First-principles data

Q: What does PET-OMat-S (machine-learned potential) give for Mn₃Al₂Sn (Cmmm)?
A: The min. optical phonon freq. at Γ (imag. as negative) is 137.8 1/cm.

Task: estimate the MACE-MPA-0 (machine-learned potential) result for Ca₂Lu₂O₅ (P4/mmm).
Answer: min. optical phonon freq. at Γ (imag. as negative) -147.8 1/cm

Q: What does rev-vdW-DF2 give for PtZrSnSe6 (P312)?
A: The min. optical phonon freq. at Γ (imag. as negative) is -75.92 1/cm.

Task: estimate the DFT-PBEsol result for V₇Ru (I4/mmm).
Answer: min. optical phonon freq. at Γ (imag. as negative) 160.3 1/cm